Computed values

## Ti4PtLi [P4/mmm], -2.4% biaxial strain in the (110) plane
PBEsol results
DOS within ~0.2 eV of E_F: 0.560 states/eV per atom
E(ε) − E(0): 8.649 meV/atom
avg. in-plane stress (+ = tension): -3.714 GPa

## Ta2HfNbC2 [P-1]
PBEsol results
compression modulus: 225 GPa

## Al2AsSb [Pmn2_1], at 1.5 GPa
LDA results
calculated bandgap: 0.66 eV

## Ag4HClBr2 [P2/m]
HSE06 results
volume: 20.2 Å^3/atom

## Zn3Al [Imm2]
r2SCAN results
DOS within ~0.2 eV of E_F: 0.317 states/eV per atom
⟨v_F⟩: 10.94 10⁵ m/s

## NbV3Ni2 [Fmm2]
r2SCAN results
calculated bandgap: 0.00 eV

## Rh10SnPb [C2/m]
r2SCAN results
a-axis length: 7.785 Å
b-axis lattice constant: 7.825 Å
cell length c: 6.172 Å
mass density: 12.61 g/cc
mean nearest-neighbour distance: 2.693 Å
β angle of the conventional unit cell: 108.4 deg

## molybdenum mononitride (MoN) [P6_3/mmc], +1.5% uniaxial strain along [0001]
r2SCAN results
DOS within ~0.2 eV of E_F: 0.353 states/eV per atom
E(ε) − E(0): 4.714 meV/atom
axial stress under uniaxial loading (tensile positive): 10.06 GPa

## RuB2 [Pmmn], +0.5% biaxial strain in the (100) plane
PBEsol results
DOS within ~0.2 eV of E_F: 0.210 states/eV per atom
E(ε) − E(0): 0.906 meV/atom
avg. in-plane stress (+ = tension): 3.383 GPa

## Al2Se2Te [I4_1md], at 8 GPa
r2SCAN results
a-axis length: 6.894 Å
cell length c: 9.962 Å
mass density: 4.763 g/cc
mean nearest-neighbour distance: 2.384 Å
shortest Te nearest-neighbour distance: 2.534 Å
distance from tellurium to the furthest atom in its first coordination sphere: 2.534 Å

## YTiAg4 [Cmmm], on the lattice of YScAg4
PBEsol results
DOS within ~0.2 eV of E_F: 0.648 states/eV per atom
spin polarization around the Fermi energy: 33.21 %
maximum atom-resolved spin moment: 0.627 μ_B
orientationally averaged unscreened plasma frequency: 2.877 eV
direction-averaged ρλ: 24.52 10⁻¹⁶ Ω m²

## HfScZnGa [I-4m2], on the lattice of HfTiZnGa
LDA results
DOS within ~0.2 eV of E_F: 0.714 states/eV per atom
⟨v_F⟩: 3.783 10⁵ m/s

## CaMg2PAs [P3m1]
PET-OMat-S (machine-learned potential) results
enthalpy of formation: -0.95 eV per atom

## theta-aluminum oxide, +2% biaxial strain in the (001) plane, other dimensions held
rigid-ion Morse (force field) results
E(ε) − E(0): 10.27 meV/atom
avg. in-plane stress (+ = tension): 8.920 GPa

## Ba2AuP [Fm-3m], +1.5% biaxial strain in the (111) plane, other dimensions held
r2SCAN results
mean nearest-neighbour distance: 3.411 Å
shortest Ba nearest-neighbour distance: 3.410 Å
distance from barium to the furthest atom in its first coordination sphere: 3.459 Å

## Pt [Fm-3m], +3% uniaxial strain along [111], other dimensions held
PBEsol results
in-plane ρ_0 × λ (⊥ c): 3.428 10⁻¹⁶ Ω m²
c-axis resistivity–mean free path product: 3.850 10⁻¹⁶ Ω m²
E(ε) − E(0): 15.05 meV/atom
axial stress under uniaxial loading (tensile positive): 10.22 GPa